Calculated properties

r2SCAN meta-GGA predicts that Fe7Cr6 [R-3m] (on the lattice of Fe7Mo6) (remark: doubtful) has an electronic DOS in a window of about ±0.4 eV centered on the Fermi energy of 0.942 states/eV per atom, a degree of spin polarisation around E_F of 0.38 % and a maximum spin magnetic moment on a single atom of 2.756 μB. r2SCAN meta-GGA gives Fe2Pd9Bi [No. 139] (I4/mmm order with 67% unlike pairs) (remark: not the ground state) an electronic DOS in a window of about ±0.4 eV centered on the Fermi energy of 0.651 states/eV per atom, a degree of spin polarisation around E_F of -40.94 %, a maximum spin magnetic moment on a single atom of 3.662 μB and a configurational energy (P4/mmm ordering taken as zero) of 16.30 meV/atom. DFT (PBEsol) predicts that Co7Ni5 [Pmm2] (+1% uniaxial strain along [001]) has an electronic DOS in a window of about ±0.4 eV centered on the Fermi energy of 1.143 states/eV per atom, a degree of spin polarisation around E_F of -62.55 %, a maximum spin magnetic moment on a single atom of 1.698 μB, a ΔE vs. the undeformed cell of 0.671 meV/atom and a uniaxial stress σ (positive in tension) of 1.966 GPa. r2SCAN meta-GGA gives Cu4Al [No. 198] (+2% biaxial strain in the (001) plane) (remark: doubtful) an electronic DOS in a window of about ±0.4 eV centered on the Fermi energy of 0.277 states/eV per atom and a ΔE vs. the undeformed cell of 4.855 meV/atom. WC gives CuPbF6 [No. 147] (remark: doubtful) an electronic DOS in a window of about ±0.4 eV centered on the Fermi energy of 0.224 states/eV per atom, a degree of spin polarisation around E_F of -44.83 % and a maximum spin magnetic moment on a single atom of 0.623 μB. SCAN+rVV10 gives Hf4ZrS9Te [No. 156] (+0.5% biaxial strain in the (0001) plane) an electronic DOS in a window of about ±0.4 eV centered on the Fermi energy of 0.184 states/eV per atom. DFT (PBEsol) gives BaLa5S8 [No. 82] an electronic DOS in a window of about ±0.4 eV centered on the Fermi energy of 0.575 states/eV per atom, a polycrystalline shear modulus in the Voigt-Reuss-Hill approximation of 38.73 GPa, a Young's modulus (Voigt–Reuss–Hill average) of 99.55 GPa, a c11 of 136.6 GPa, a c12 of 47.84 GPa and a c13 of 45.60 GPa. DFT-LDA predicts that ordered Zr0.5Ti0.5N [No. 5] (-1.5% biaxial strain in the (010) plane) has an electronic DOS in a window of about ±0.4 eV centered on the Fermi energy of 0.393 states/eV per atom. HISS gives FeCoRuGe [No. 156] (P3m1 order with 33% unlike pairs) an electronic DOS in a window of about ±0.4 eV centered on the Fermi energy of 0.210 states/eV per atom, a degree of spin polarisation around E_F of 41.71 % and a maximum spin magnetic moment on a single atom of 3.507 μB. r2SCAN meta-GGA predicts that Ni12AlP3 [No. 123] (+1.6% biaxial strain in the (100) plane, other dimensions held) has an electronic DOS in a window of about ±0.4 eV centered on the Fermi energy of 0.770 states/eV per atom, a ΔE vs. the undeformed cell of 7.783 meV/atom and a ⟨σ_∥⟩ (tension positive) of 7.077 GPa. DFT (PBEsol) predicts that Mn2RuGa [No. 123] (at 2 GPa) has an electronic DOS in a window of about ±0.4 eV centered on the Fermi energy of 0.728 states/eV per atom and a maximum spin magnetic moment on a single atom of 2.805 μB. vdW-DF2 gives WMoC [Pca21] (+1.6% uniaxial strain along [001], other dimensions held) an electronic DOS in a window of about ±0.4 eV centered on the Fermi energy of 0.554 states/eV per atom. r2SCAN meta-GGA gives elemental lithium [No. 139] an electronic DOS in a window of about ±0.4 eV centered on the Fermi energy of 0.447 states/eV per atom, a polycrystalline shear modulus in the Voigt-Reuss-Hill approximation of 4.41 GPa, a Young's modulus (Voigt–Reuss–Hill average) of 11.88 GPa, a c11 of 21.52 GPa, a c12 of 4.67 GPa and a c13 of 12.87 GPa. As measured, Li (Im-3m) has a Young's modulus of 11.47 GPa. As measured, Li (phase not stated) has a shear modulus of 4.24 GPa (83 K). PBEsol+D3(BJ) predicts that C8H24Cl2AgN4O8 [No. 2] has an electronic DOS in a window of about ±0.4 eV centered on the Fermi energy of 0.060 states/eV per atom. DFT-LDA gives VW3S7Te [No. 156] an electronic DOS in a window of about ±0.4 eV centered on the Fermi energy of 0.214 states/eV per atom, a degree of spin polarisation around E_F of -6.73 % and a maximum spin magnetic moment on a single atom of 0.422 μB. mBEEF gives HfSnSe2Te2 [No. 156] an electronic DOS in a window of about ±0.4 eV centered on the Fermi energy of 0.205 states/eV per atom. rev-vdW-DF2 predicts that Hf2Zr2NbS10 [No. 156] (+1% biaxial strain in the (0001) plane, other dimensions held) has an electronic DOS in a window of about ±0.4 eV centered on the Fermi energy of 0.219 states/eV per atom, a ΔE vs. the undeformed cell of 2.225 meV/atom and a ⟨σ_∥⟩ (tension positive) of 1.604 GPa. HSEsol gives PuIn2 [No. 65] (remark: not the ground state) an electronic DOS in a window of about ±0.4 eV centered on the Fermi energy of 0.430 states/eV per atom and a maximum spin magnetic moment on a single atom of 4.996 μB. r2SCAN meta-GGA gives Cr2Ru3Rh3Hg4 [Pmmm] (on the lattice of Cr2Ru3Rh3Zn4) an electronic DOS in a window of about ±0.4 eV centered on the Fermi energy of 0.789 states/eV per atom, a degree of spin polarisation around E_F of 26.71 % and a maximum spin magnetic moment on a single atom of 1.973 μB. r²SCAN-L predicts that Al2TiN3 [No. 65] (on the lattice of Sc2TiN3) has an electronic DOS in a window of about ±0.4 eV centered on the Fermi energy of 0.283 states/eV per atom. vdW-DF3-opt2 gives TaTe2 [P63/mmc] an electronic DOS in a window of about ±0.4 eV centered on the Fermi energy of 0.628 states/eV per atom. GFN1-xTB (tight binding) gives SnMo3SSe7 [No. 6] (on the lattice of VMo3SSe7) an electronic DOS in a window of about ±0.4 eV centered on the Fermi energy of 0.315 states/eV per atom. r2SCAN meta-GGA gives Rh4IrPtAl6 [No. 123] an electronic DOS in a window of about ±0.4 eV centered on the Fermi energy of 0.287 states/eV per atom. SG4 predicts that Ga2Sn4BiAs [No. 39] has an electronic DOS in a window of about ±0.4 eV centered on the Fermi energy of 0.176 states/eV per atom.